Task: estimate the HISS result for a (10-10) film of Hf3RhPd2Al3 (ca. 12 Å thick, in the ordered crystal's own setting, outermost Pd sites occupied by Ag).
Answer: calculated bandgap energy 0.0 eV

Task: estimate the HSE12 result for triclinic Na2Li2SnO4 (P-1).
Answer: calculated bandgap energy 4.3 eV